ZnSe, -3% biaxial strain in the (001) plane by PET-MAD-S 1.6 (machine-learned potential) => energy relative to the unstrained cell 10.88 meV/atom, mean in-plane stress, positive in tension -2.631 GPa
TiSiO₄ in Cmmm, No. 65, +3% uniaxial strain along [001] by revPBE => energy relative to the unstrained cell 10.23 meV/atom, uniaxial stress, positive in tension 11.31 GPa
Zn₂NCl in P3m1, No. 156, +2% biaxial strain in the (0001) plane, other dimensions held by PET-MAD-S 1.6+D3(BJ) (machine-learned potential) => energy relative to the unstrained cell 8.662 meV/atom, mean in-plane stress, positive in tension 4.094 GPa
rhombohedral Sb, +2.4% biaxial strain in the (0001) plane, other dimensions held by PBE+D3 => energy relative to the unstrained cell 13.08 meV/atom, mean in-plane stress, positive in tension 2.655 GPa
high tridymite (SiO₂), +2% biaxial strain in the (0001) plane, other dimensions held by PBEsol => energy relative to the unstrained cell 13.89 meV/atom, mean in-plane stress, positive in tension 6.568 GPa
TiBr₂, two-dimensional crystal, +2.4% uniaxial strain along a shortest lattice vector, other dimensions held by r2SCAN => energy relative to the unstrained cell 3.843 meV/atom, uniaxial stress, positive in tension 1.542 N/m
TiHfSn₂O₆ in Amm2, No. 38, +2.4% uniaxial strain along [001] by PET-MAD-S 1.6 (machine-learned potential) => energy relative to the unstrained cell 2.487 meV/atom, uniaxial stress, positive in tension 2.411 GPa
LuSi₂NbO₈ in I4̄m2, No. 119, +3.6% biaxial strain in the (100) plane by MACE-MPA-0 (machine-learned potential) => energy relative to the unstrained cell 38.62 meV/atom, mean in-plane stress, positive in tension 14.29 GPa
Ag₆GeCrS₈ in Pm, No. 6, -2% biaxial strain in the (010) plane by PET-OMAD-S (machine-learned potential) => energy relative to the unstrained cell 4.153 meV/atom, mean in-plane stress, positive in tension -1.488 GPa
CdZn3S2Se2 in P3m1, -1.2% uniaxial strain along [1-100] by Stillinger-Weber (force field) => energy relative to the unstrained cell 0.867 meV/atom, uniaxial stress, positive in tension -1.037 GPa
anti-CdI2-type Ta₂C, -1.5% biaxial strain in the (0001) plane, other dimensions held by PBEsol => energy relative to the unstrained cell 13.42 meV/atom, mean in-plane stress, positive in tension -10.69 GPa
ZrGe₂SiO₈ in C2, No. 5, +3% biaxial strain in the (001) plane, other dimensions held by PBE => energy relative to the unstrained cell 2.509 meV/atom, mean in-plane stress, positive in tension 0.769 GPa
ordered ZnS₀.₇₅Te₀.₂₅ in Cm, No. 8, -1% biaxial strain in the (001) plane by r2SCAN => energy relative to the unstrained cell 1.692 meV/atom, mean in-plane stress, positive in tension -1.183 GPa
SnGe2N4 in R3m, +1.6% biaxial strain in the (0001) plane by PET-MAD-S 1.6 (machine-learned potential) => energy relative to the unstrained cell 8.352 meV/atom, mean in-plane stress, positive in tension 7.394 GPa
ordered In₀.₅Ga₁.₅O₃ in Cm, No. 8, +1% biaxial strain in the (010) plane, other dimensions held by PBEsol => energy relative to the unstrained cell 1.320 meV/atom, mean in-plane stress, positive in tension 2.288 GPa
Al₆TaTi in Cmmm, No. 65, -1% biaxial strain in the (001) plane by EAM (force field) (remark: doubtful: it relaxed to a cell whose proportions differ from the given one's by over 8%) => energy relative to the unstrained cell 1.578 meV/atom, mean in-plane stress, positive in tension -1.549 GPa
Cu₄Au₃ in Imm2, No. 44, +1% biaxial strain in the (001) plane by PET-OMAD-S (machine-learned potential) => energy relative to the unstrained cell 0.983 meV/atom, mean in-plane stress, positive in tension 1.147 GPa
LaCu2InO4 in C2/m, -1% biaxial strain in the (001) plane by PBE => energy relative to the unstrained cell 1.494 meV/atom, mean in-plane stress, positive in tension -1.448 GPa
ordered Ga₀.₅Al₀.₅P in P4̄m2, No. 115, +1% biaxial strain in the (001) plane, other dimensions held by SevenNet-l3i5 (machine-learned potential) => energy relative to the unstrained cell 2.248 meV/atom, mean in-plane stress, positive in tension 1.690 GPa
GaAuTe₂ in P3m1, No. 156, -2% biaxial strain in the (0001) plane by PET-MAD-S 1.6 (machine-learned potential) => energy relative to the unstrained cell 7.300 meV/atom, mean in-plane stress, positive in tension -1.825 GPa
vacancy-ordered double perovskite PdCs₂I₆, -1% uniaxial strain along [110] by PBEsol => energy relative to the unstrained cell -0.038 meV/atom, uniaxial stress, positive in tension -0.059 GPa
TiHfSe₂Te₂, two-dimensional crystal, +0.5% uniaxial strain along a shortest lattice vector by SevenNet-l3i5 (machine-learned potential) => energy relative to the unstrained cell 0.127 meV/atom, uniaxial stress, positive in tension 0.193 N/m
In₆P₅As in C222, No. 21, +3% biaxial strain in the (001) plane, other dimensions held by PET-OMAD-S (machine-learned potential) => energy relative to the unstrained cell 18.79 meV/atom, mean in-plane stress, positive in tension 3.623 GPa
GaSe, two-dimensional crystal, -1.2% biaxial strain in its plane by MACE-MPA-0+D3(BJ) (machine-learned potential) => energy relative to the unstrained cell 2.789 meV/atom, mean in-plane stress, positive in tension -1.260 N/m
Pb₂Cs₂Br₃I₃ in Cmmm, No. 65, -0.75% biaxial strain in the (010) plane by SevenNet-0 (machine-learned potential) => energy relative to the unstrained cell 0.746 meV/atom, mean in-plane stress, positive in tension -0.334 GPa
Ga2AlAsSb2 in P3m1, +1.5% biaxial strain in the (0001) plane, other dimensions held by LDA => energy relative to the unstrained cell 5.227 meV/atom, mean in-plane stress, positive in tension 2.061 GPa
W7Mo in C2/m, +1.5% biaxial strain in the (001) plane, other dimensions held by EAM (force field) => energy relative to the unstrained cell 15.14 meV/atom, mean in-plane stress, positive in tension 9.837 GPa
SnGaCuAg₅ in Pmm2, No. 25, +1.5% uniaxial strain along [100] by CHGNet 0.3.0 (machine-learned potential) => energy relative to the unstrained cell 0.310 meV/atom, uniaxial stress, positive in tension 0.380 GPa
Ta₃LaO₉ in C2/m, No. 12, +2% uniaxial strain along [010] by PBEsol => energy relative to the unstrained cell 3.592 meV/atom, uniaxial stress, positive in tension 4.290 GPa
B1 LiCl, +2% biaxial strain in the (001) plane, other dimensions held by PBE+D4 => energy relative to the unstrained cell 3.197 meV/atom, mean in-plane stress, positive in tension 1.466 GPa
Al₂NiPt in P2₁, No. 4, +1.6% biaxial strain in the (010) plane by MACE-MPA-0 (machine-learned potential) => energy relative to the unstrained cell 5.952 meV/atom, mean in-plane stress, positive in tension 4.252 GPa
ordered InP₀.₅As₀.₅ in I4̄2d, No. 122, +2.4% biaxial strain in the (100) plane, other dimensions held by GFN1-xTB (tight binding) => energy relative to the unstrained cell 11.84 meV/atom, mean in-plane stress, positive in tension 2.746 GPa